Formula & Symmetry & Case & Theory & Remark & Result \\
\hline
In$_{2}$WN$_{4}$ & P4$_{1}$22 & nonmagnetic calculation & DFT (r2SCAN) & - & cell volume per atom 13.1 Å³/atom \\
CsPbBSe3 & P213 & - & r²SCAN+rVV10 & - & cell volume per atom 31.2 Å³/atom \\
In$_{5}$Sb$_{6}$ & P-3m1 & - & r²SCAN+rVV10 & - & ρ 5.71 g/cm³; energy above the convex hull of competing phases 127 meV/atom; cohesive energy (E$_{coh}$) 2.78 eV per atom; total density of states (TDOS) at E$_{F}$ 0.16 per eV per atom \\
(0001)-oriented Cr$_{2}$S$_{3}$ surface & R-3c & - & DFT (r2SCAN) & - & surface energy γ 0.31 J/m^2 \\
MgZnNiPtS$_{4}$ & P4$_{2}$mc & - & r²SCAN+rVV10 & - & formation energy per atom -0.80 eV per atom \\
SbAsS$_{3}$ & P2$_{1}$/c & - & DFT (r2SCAN) & - & magnetic moment 0.00 μB/atom \\
SnMoN2 & Pmn21 & - & r²SCAN+rVV10 & - & ρ 7.32 g/cm³; energy above the convex hull of competing phases 104 meV/atom; cohesive energy (E$_{coh}$) 5.03 eV per atom; total density of states (TDOS) at E$_{F}$ 0.23 per eV per atom \\
TlCd2AuS4 & I4/m & - & DFT (r2SCAN) & - & compression modulus 39 GPa \\
Sc$_{9}$B & P-6m2 & - & DFT (r2SCAN) & - & cell volume per atom 22.5 Å³/atom \\
Mg$_{2}$ZrO$_{4}$ & P4$_{1}$22 & - & DFT (r2SCAN) & - & ρ 4.10 g/cm³; energy above the convex hull of competing phases 63 meV/atom; cohesive energy (E$_{coh}$) 6.16 eV per atom \\
MgHfMn$_{2}$ & P1 & - & DFT (r2SCAN) & the magnetic order is undecided & magnetic moment 0.04 μB/atom \\
ThCuAsSe & P2$_{1}$/c & element: Cu & r²SCAN, harmonic & - & lowest Γ-point optical phonon frequency (r2SCAN, negative if imaginary) 67 cm-1; r2SCAN frequency of the highest-lying Γ phonon before the LO-TO correction 220 cm-1; minimum r2SCAN phonon frequency at cell-doubling zone-boundary points (negative if imaginary) 42 cm-1; largest-magnitude imaginary frequency in the r2SCAN phonon spectrum (shown as negative, 0 if none) 0 cm-1; phonon cutoff frequency from r2SCAN 223 cm-1; r2SCAN phonon frequency averaged over all modes 133 cm-1 \\
(10-12)-oriented FrHgSb surface & P6$_{3}$/mmc & - & r²SCAN+rVV10 & - & work function 3.72 eV \\
CrN$_{2}$ & P-6m2 & - & DFT (r2SCAN) & - & formation energy per atom -0.33 eV per atom \\
HfVMnC & I4mm & - & DFT (r2SCAN) & - & compression modulus 151 GPa \\
Ti$_{2}$Pt$_{3}$Ag & P4/mmm & - & DFT (r2SCAN) & - & cell volume per atom 15.6 Å³/atom \\